Computed values

[DFT-r2SCAN] As17Sb33Se50 glass (remark: a learned potential made the glass): low-frequency dielectric constant = 25.656
[DFT-HSE06] amorphous Al3O3N, C on N's site (remark: this method missed its lab check in oxides; a learned potential made the glass; only 3 of 6 sites gave a value): spread (1σ) across sites of the vertical defect level above Ev for charge 0 to +1 = 0.36 eV
[r2SCAN+rVV10] amorphous In77Si17Ge6 oxide (remark: a learned potential made the glass): density = 6.01 g/cc
[r2SCAN+rVV10] SiZrOxNy glass (Si:Zr = 89:11, O:N = 80:20) (remark: a learned potential made the glass): harmonic vibrational heat capacity per unit mass at 100 K = 0.224 J/(g K), harmonic vibrational heat capacity per unit mass at 150 K = 0.362 J/(g K), harmonic vibrational heat capacity per unit mass at 200 K = 0.480 J/(g K), harmonic vibrational heat capacity per unit mass at 250 K = 0.580 J/(g K), harmonic vibrational heat capacity per unit mass at room temperature = 0.664 J/(g K), harmonic vibrational heat capacity per unit mass at 400 K = 0.791 J/(g K)
[DFT-HSE06] O0.6Ga0.4 glass, N dopant on an O site (N_O), mean over sites (remark: this method missed its lab check; a learned potential made the glass; only 3 of 6 sites gave a value): vertical charge transition level above the VBM, charge -1 to 0 = 0.81 eV, EC − Et, vertical transition -1 → 0 = 2.95 eV
[r2SCAN+rVV10] Si0.67Al0.33O1.835 glass (remark: a learned potential made the glass; this method failed its lab check; its conductivities tend to be low): κAF at 100 K = 0.445 W/m·K, κAF at 150 K = 0.626 W/m·K, κAF at 200 K = 0.753 W/m·K, κAF at 250 K = 0.845 W/m·K, κAF at 400 K = 1.01 W/m·K, κAF at 500 K = 1.07 W/m·K
[r2SCAN+rVV10] amorphous Ga42Si30W20In8 oxide (remark: a learned potential made the glass; the cells have voids; this method failed its lab check; its conductivities tend to be low): kAF (T = 300 K) = 0.548 W/m·K, coefficient of thermal diffusivity at room temperature = 0.273 mm²/s
[r2SCAN+rVV10] H17N15O10Si58 glass (density 2.235 g/cm³) (remark: a learned potential made the glass): P = 0.3 GPa
[r2SCAN+rVV10] Hf0.53Lu0.47O1.765 glass (remark: a learned potential made the glass): harmonic vibrational heat capacity per unit mass at 500 K = 0.304 J/(g K), harmonic vibrational heat capacity per unit mass at 600 K = 0.313 J/(g K)
[DFT-HSE06] O0.6Y0.4 glass, Bi dopant on an Y site (Bi_Y), mean over sites (remark: this method missed its lab check; a learned potential made the glass; only 3 of 6 sites gave a value): vertical charge transition level above the VBM, charge 0 to -1 = 5.36 eV, EC − Et, vertical transition 0 → -1 = -0.18 eV
[DFT-r2SCAN] amorphous Hf52Si26La22 oxide (remark: a learned potential made the glass): low-frequency dielectric constant = 15.962
[r2SCAN+rVV10] amorphous Ge31Sb7Te32Se30 (remark: a learned potential made the glass): electronic contribution to the dielectric constant = 12.1, εs = 21.1
[r2SCAN+rVV10] Hf0.57Al0.31Si0.06Ti0.06O1.845 glass (remark: a learned potential made the glass): mean Born effective charge (BEC) on aluminum atoms = 3.02 e, mean Born effective charge (BEC) on hafnium atoms = 4.87 e, mean Born effective charge (BEC) on oxygen atoms = -2.28 e, mean Born effective charge (BEC) on silicon atoms = 3.52 e, mean Born effective charge (BEC) on titanium atoms = 4.58 e
[r2SCAN+rVV10] amorphous Al47Si35Ba18 oxide (remark: a learned potential made the glass): mean Born effective charge (BEC) on aluminum atoms = 2.61 e, mean Born effective charge (BEC) on barium atoms = 2.59 e, mean Born effective charge (BEC) on oxygen atoms = -1.74 e, mean Born effective charge (BEC) on silicon atoms = 3.03 e
[r2SCAN+rVV10] In0.64Sn0.24Ga0.12O1.62 glass (remark: a learned potential made the glass; this method failed its lab check; its conductivities tend to be low): kAF (T = 300 K) = 0.787 W/m·K, coefficient of thermal diffusivity at room temperature = 0.317 mm²/s
[r2SCAN+rVV10] an amorphous solid of 66.7% SiO2, 33.3% PbO by moles (remark: a learned potential made the glass): harmonic vibrational heat capacity per unit mass at 100 K = 0.178 J/(g K), harmonic vibrational heat capacity per unit mass at 150 K = 0.248 J/(g K), harmonic vibrational heat capacity per unit mass at 200 K = 0.303 J/(g K), harmonic vibrational heat capacity per unit mass at 250 K = 0.348 J/(g K), harmonic vibrational heat capacity per unit mass at room temperature = 0.386 J/(g K), harmonic vibrational heat capacity per unit mass at 400 K = 0.442 J/(g K)